Simulation summary

DFT (r2SCAN) predicts that the (100) Ac$_{4}$CoCl$_{5}$ surface (Immm, No. 71) (4.0 Å thin film) has an electron affinity of 2.47 eV.
N12-SX predicts that the (110) surface of Rb2TeSe2 (Cmc21) (6.3 Å film) has an electron affinity of 1.60 eV.